r²SCAN+D3(BJ)+SOC gives In3Ga2P2Sb3 (space group C2, #5) an E_f of -0.27 eV per atom.
LDA gives FrTl2TaO4 (space group I-42m, #121) an electron effective mass m* of 0.41 m_0.